First-principles data

HfMoN2 (Pnma), (011) surface
functional: DFT-r2SCAN
work function: 2.89 eV

sudburyite (PdSb) (P63/mmc, #194), (10-10) surface
functional: DFT-r2SCAN
work function: 4.68 eV

Nb5S2 (I4/mmm, #139), (001) surface
functional: r2SCAN+rVV10
work function: 4.22 eV

Ni2TiIn (Fm-3m, #225), (331) surface, no spin
functional: DFT-PBEsol
work function: 4.07 eV

AuCd-type MoIr, (100) surface
functional: DFT (LDA)
work function: 5.16 eV

Sc2GaAl (Fm-3m), (110) surface
functional: DFT-PBEsol
work function: 3.77 eV

UCo3Si2 (C2/m), (20-1) surface
functional: DFT-PBEsol
work function: 4.00 eV

L10 FePt, (201) surface
functional: DFT-r2SCAN
work function: 4.55 eV

W2O5 (Cmmm, #65), (110) surface
functional: DFT-r2SCAN
work function: 4.32 eV

Sc2Zr3N4 (P-3m1, #164), (10-12) surface
functional: DFT-r2SCAN
work function: 3.06 eV

L12 TiRh3, (221) surface
functional: DFT-r2SCAN
work function: 4.40 eV

AgRuTe4 (P2/m, #10), (101) surface
functional: DFT-r2SCAN
work function: 4.79 eV

Nb4Fe4Si7 (I4/mmm, #139), (301) surface
functional: DFT-r2SCAN
work function: 4.55 eV

FeCoSi (P-3m1, #164), (10-10) surface
functional: DFT-r2SCAN
work function: 5.03 eV

TiRu7O16 (Immm, #71), (010) surface
functional: DFT-r2SCAN
work function: 5.69 eV

AlTi2O5 (Cmcm), (011) surface
functional: r2SCAN+rVV10
work function: 3.47 eV

La2ScSi2 (P4/mbm, #127), (110) surface
functional: r2SCAN+rVV10
work function: 2.90 eV

Sc5Ni4Si6 (Immm, #71), (012) surface, no spin
functional: DFT-PBEsol
work function: 3.89 eV

Mg2ZrSn (P4/mmm, #123), (110) surface
functional: DFT-r2SCAN
work function: 3.46 eV

Sc2CSb (P63/mmc, #194), (10-12) surface
functional: DFT-r2SCAN
work function: 3.15 eV

ScOsB2 (Pnma, #62), (210) surface
functional: DFT-r2SCAN
work function: 4.50 eV

BaPd2Ga (Pmmn, #59), (001) surface
functional: r2SCAN+rVV10
work function: 1.99 eV

MgPd2Ag (I4/mmm), (114) surface
functional: DFT-r2SCAN
work function: 4.38 eV

Sc2Ta3Ge4 (Pnma, #62), (111) surface
functional: DFT-r2SCAN
work function: 4.21 eV

WRh3 (P63/mmc, #194), (0001) surface
functional: DFT-r2SCAN
work function: 5.29 eV

LaPt4B (P6/mmm), (10-11) surface
functional: DFT-r2SCAN
work function: 4.16 eV

Gd2Tl3Sn3 (Pmmm, #47), (111) surface
functional: DFT-r2SCAN
work function: 3.74 eV

Ti6N (P-31c), (2-1-12) surface
functional: DFT-r2SCAN
work function: 3.96 eV

Hf3TaRu4 (P4/mmm, #123), (104) surface
functional: DFT-r2SCAN
work function: 4.48 eV

MgHg2 (I4/mmm), (110) surface
functional: DFT-r2SCAN
work function: 3.95 eV

PrNi3 (R-3m), (0001) surface
functional: DFT-r2SCAN
work function: 2.84 eV

MgPd2Al (P4/mmm), (102) surface
functional: DFT-r2SCAN
work function: 4.51 eV